Computed values

| compound | system | functional | remark | ¹⁷O quadrupole coupling constant (C_Q) [MHz] |
|---|---|---|---|---|
| a-InGaZnO4 at a low density of 5.53 g/cm³ | O atom (bonded to 2 Ga and 1 Zn; 3.18 Å from the defect) at interstitial H (charge +1; as a hydroxyl; nearest metals Ga at 2.4 Å, Ga at 2.6 Å, Zn at 2.6 Å, Zn at 2.9 Å and Ga at 3.0 Å) | HSE06 on r²SCAN geometries | such values missed their lab check; a learned potential made the glass | 5.60 |